Calculated properties

F-decorated O vacancy near the interface of amorphous Al2O3 on amorphous InGaZnO4, d_int = 0.6 Å (in a-Al2O3, from interface #1) by DFT-r2SCAN (remark: one site in one model; a lower structure may be missing; not checked against measurements) -> dissociation energy for release of a free F atom, E_F = E_VBM of a-InGaZnO4 3.19 eV, E_b(F) at E_F = midgap of a-InGaZnO4 (vs. free F atom, E_b > 0 means bound) 3.94 eV, F binding energy with E_F at the conduction band edge of a-InGaZnO4 (free-atom reference, positive = bound) 4.70 eV
substitutional W on the Ga site plus added F near the a-SiO2/a-InGaZnO4 heterointerface (interface model 2), d_int = 6.8 Å (in a-InGaZnO4, from interface #1) by DFT-r2SCAN (remark: one site in one model; includes a wider rearrangement of the stack; not checked against measurements) -> dissociation energy for release of a free F atom, E_F = E_VBM of a-InGaZnO4 2.65 eV, E_b(F) at E_F = midgap of a-InGaZnO4 (vs. free F atom, E_b > 0 means bound) 3.41 eV, F binding energy with E_F at the conduction band edge of a-InGaZnO4 (free-atom reference, positive = bound) 4.16 eV